{"compound": "Sn4As3", "space_group": "R-3m", "method": "r2SCAN meta-GGA", "remark": "doubtful: it includes the strain energy of another functional's geometry", "formation energy [eV/atom]": -0.05}
{"compound": "SnP", "space_group": "I4mm", "method": "PET-MAD-S 1.6 (machine-learned potential)", "formation energy [eV/atom]": -0.02}